Q: What does r2SCAN+rVV10 give for C<sub>6</sub>H<sub>4</sub>N<sub>2</sub>O<sub>10</sub>Zn (space group C2/c, monoclinic)?
A: The m<sub>e</sub>* (3° from [001]) is 16 m0 and the conduction-band effective mass along b is 22 m0.

Q: What does r2SCAN+rVV10 give for K2ZrI4Cl2 (space group C2/m)?
A: The average Bader charge of K is 0.87 e, the average Bader charge of Zr is 2.20 e, the average Bader charge of I is -0.63 e and the average Bader charge of Cl is -0.71 e.